Q: What does HSE06 give for cubic CsRb2TaS4 in P213, cubic?
A: The cell volume per atom is 34.6 A^3/atom.

Task: estimate the r2SCAN+U+rVV10 result for triclinic Mn4O3(AsO4)2 in P-1, triclinic.
Answer: maximum local magnetic moment 3.32 μB, volume magnetization μ_0M 0.00 T and energy of the lowest non-ferromagnetic order relative to the ferromagnetic state -33 meV per magnetic atom